Calculated properties

compound & system & theory & remark & result \\
\hline
one F atom replacing one O atom in amorphous In-Ga-Zn oxide (In:Ga:Zn atomic ratio 4:1:1) & charge +1, as a fluoride ion, with F bonded to In at 2.26 Å, In at 2.26 Å, Zn at 2.32 Å & r2SCAN meta-GGA & a learned potential made the glass & highest local vibrational mode frequency of the defect (harmonic, frozen host) 281 1/cm; Bader charge of that F -0.80 e \\
hydroxylated m-ZrO$_{2}$($\bar{1}$11) with 4.5 × 10¹⁴ bridging OH/cm² & reaction O-H* + MoO2Br2 → O-MoO2Br* + HBr, in-plane cell area 1.33 nm², pressure of the gas 10 Pa & transition-state theory on HSE06-D3(BJ)//r²SCAN+rVV10 & r2SCAN+rVV10 missed its lab check on sticking probabilities; includes a rearrangement of the surface; the adsorbed molecule has a nearly broken bond; with estimated vibrations & log10(r$_{net}$ / s⁻¹) per site at 150 °C, competing reactions neglected 4.1; log10(r$_{net}$ / s⁻¹) per site at 250 °C, competing reactions neglected 4.1; log10(r$_{net}$ / s⁻¹) per site at 350 °C, competing reactions neglected 4.1; log10(r$_{net}$ / s⁻¹) per site at 450 °C, competing reactions neglected 4.1 \\
fluorinated monoclinic HfO2(-111), with 18.3 F per nm² & top Hf atom (originally bonded to already come out onto the surface, 6.3 Å from its site, and has 6 F) carrying 1 OCH3 (the surface has 1 F fewer), in a rebuilt form of the surface, 1.31 nm² cell & r²SCAN+rVV10 & includes a rearrangement of the surface; the surface has many rebuilt forms, and lower ones may exist; the surface is metastable, as it has a lower form & Bader net atomic charge (NAC) of Hf 2.84 e; sum of the Bader charges of the ligands -0.62 e; displacement of the Hf atom away from the surface -1.28 Å; shortest surface bond of the Hf atom 2.08 Å; number of surface bonds retained by the Hf atom 3 \\
gas-phase reaction NbHF4 → NbF3 + HF & - & ωB97M-V//PBE0-D3(BJ) & not checked against measurements; the products need a change of spin & one-step activation enthalpy at 298 K 218.5 kJ mol⁻¹; G$_{TS}$ − G$_{reactants}$ at 298 K and 1 bar, single step 215 kJ mol⁻¹; G$_{TS}$ − G$_{reactants}$ at 500 K and 1 bar, single step 213 kJ mol⁻¹; G$_{TS}$ − G$_{reactants}$ at 700 K and 1 bar, single step 212 kJ mol⁻¹ \\
bare Ru(0001) versus methylated amorphous SiO2 (a model of SiOCH), with 2.8 Si-CH3 and 1.4 OH per nm² & initial uptake of tricarbonyl(2,3-dimethylbutadiene)ruthenium after the inhibitor trimethoxy(propyl)silane (100 Pa; a layer with a one-molecule gap in each cell wherever it stays), precursor at 10 Pa & transition-state theory on optB88-vdW//r²SCAN+rVV10 (no better than guessing on published processes) & r2SCAN+rVV10 missed its lab check on sticking probabilities; first steps on ideal surfaces, not a film's selectivity; one patch of a glass that a learned potential made; the limits are for a further step that takes 1 s or no time; the slab may have a lower form; this approach missed its lab check on selectivity; uptake on Ru(0001) is rough; uptake on SiOCH may be too low & lower limit of log10 r$_{uptake}$(Ru(0001)) − log10 r$_{uptake}$(SiOCH) at 250 °C 9.7; lower limit of log10 r$_{uptake}$(Ru(0001)) − log10 r$_{uptake}$(SiOCH) at 350 °C 9.2; upper bound on log10 of the uptake-rate ratio, Ru(0001) to SiOCH, at 250 °C 11.5; upper bound on log10 of the uptake-rate ratio, Ru(0001) to SiOCH, at 350 °C 11.7 \\
gas-phase NbFCl$_{3}$ fragmenting into NbFCl$_{2}$ and atomic chlorine & - & PBE0-D3(BJ)//ωB97X-D3(BJ) & not checked against measurements & bond cleavage energy at 0 K 4.05 eV \\
OH-terminated α-Al$_{2}$O$_{3}$(0001) with a bridging-OH coverage of 15.3 per nm² & reaction O-SiMe3* + ZnEt2 → O-ZnEt* + SiMe3Et (inhibitor's displacement; following O-H* + SiMe3(NMe2) → O-SiMe3* + HNMe2; the grafted Si is bonded to one O of the surface), A = 1.37 nm² per surface cell & RPBE//r²SCAN+rVV10 & not checked against measurements; a lower path may exist & E$_{a}$ from the adsorbed state 3.52 eV; transition state energy with respect to the isolated reactants 4.13 eV; reverse barrier from the adsorbed products 4.12 eV; overall barrier height, largest energy difference between any state and a later, higher one, counting desorption 4.13 eV \\
C in place of one N atom 0.8 Å below the N-terminated ε-TaN(10-11) surface & - & BEEF-vdW on rescaled rev-vdW-DF2 geometries & the same calculation in rev-vdW-DF2 missed its lab check on pure metals; reference state: run without spin, though it may be magnetic & E$_{seg}$ (vs. equivalent site 4.8 Å deep, negative when this site is preferred) 0.37 eV \\
bare TiN(100) & reaction [C2H3O2]* + Mo(C6H6)2 → [C2H3O2]Mo(C6H6)* + C6H6 at a full inhibitor layer of acetic acid (bound by AcOH → C2H3O2* + ½ H2; 5.6 per nm²), 1.78 nm² cell, gas at 10 Pa & transition-state theory on optB88-vdW//r²SCAN+rVV10 & not checked against measurements; from a constrained structure, not a true saddle; with estimated vibrations & activation energy of the reaction from the adsorbed state, from the local Arrhenius slope at 250 °C 3.58 eV; log10 of the rate constant from the adsorbed state in s⁻¹ at 250 °C -21.8; log10 k$_{r}$ (reverse reaction, k$_{r}$ in s⁻¹) at 250 °C -3.6 \\
isolated neutral S–Zn atom pair & pair energy minus the sum of the isolated-atom energies, lowest state found & scalar-relativistic Hartree-Fock & not checked against measurements & interaction energy at a separation of 1.8 Å 1.187 eV; interaction energy at a separation of 2 Å -0.214 eV \\
H impurity at the hcp Ru (10$\bar{1}$2)[1$\bar{2}$10] symmetric tilt GB & interstitial segregant, 1.46 atoms/nm² of boundary & LAK + Landauer transport & the same calculation in r2SCAN missed its lab check on pure metals' clean boundaries; may not be converged & added area-specific resistance vs. the undoped boundary -0.002 fΩ m²; Sharvin-corrected specific resistance 0.548 fΩ m²; 1 − T̄ (T̄ = mean electron transmission probability) 48.9 %; conductance per area from the Landauer formula 0.8931 ×10¹⁵ S/m² \\
gas-phase ligand-exchange reaction SiF$_{4}$ + AlH(CH$_{3}$)$_{2}$ → SiHF$_{3}$ + Al(CH$_{3}$)$_{2}$F & - & ωB97M-V//ωB97X-D3(BJ) & not checked against measurements & ΔH$_{TS}$ (298 K, singlet, step 1 of 2, vs. separated reactants) -18.5 kJ mol⁻¹ \\
amorphous InGaZnO4 & O atom (neighbours Zn at 1.85 Å (which has 4 O), Zn at 1.98 Å (4 O), Zn at 2.00 Å (4 O), In at 2.26 Å (6 O); 2.45 Å from the defect) at interstitial H (charge 0; as H on metal; nearest metals Zn at 1.8 Å, Zn at 2.4 Å, Ga at 2.4 Å, In at 2.5 Å and In at 2.9 Å) & LAK on r²SCAN geometries & a learned potential made the glass; this form is never the stable one in HSE06 & ¹⁷O isotropic hyperfine coupling constant -29.9 MHz; smallest-magnitude ¹⁷O A-tensor principal component -13.9 MHz; ¹⁷O HFC tensor principal value of intermediate magnitude -14.1 MHz; ¹⁷O hyperfine coupling A$_{zz}$ (largest-magnitude principal value) -61.8 MHz \\
isolated neutral Li–Cu atom pair & pair potential normalized to the Coulomb repulsion of the bare nuclei, lowest electronic state obtained & scalar-relativistic r²SCAN & not checked against measurements & screening function at an interatomic distance of 1.3 Å 0.00301; screening function at an interatomic distance of 1.4 Å 0.00156; screening function at an interatomic distance of 1.5 Å 0.000379; screening function at an interatomic distance of 1.6 Å -0.000588; screening function at an interatomic distance of 1.8 Å -0.00203 \\
HfF$_{4}$ (100) surface & reaction Hf* + 4 F* + 2 NH3(g) → Hf vacancy + HfF4(NH3)2(g) at a top Hf atom (originally bonded to 6 F), surface area of 1.52 nm² per cell & r²SCAN+rVV10 & not checked against measurements & overall reaction energy, normalized per atom removed 1.60 eV \\
gas-phase reaction AlCl2(NHMe) → AlCl2 + NHMe & - & PBE0-D3(BJ) & - & d(Al-N) to the leaving ligand in the reactant 1.747 Å; total WMBO to the leaving ligand 0.93; relaxed force constant of the breaking bond 428 N/m; q$_{Bader}$(LG), reactant (LG = leaving group) -0.77 e; vertical bond dissociation energy, electronic energy only 412 kJ mol⁻¹ \\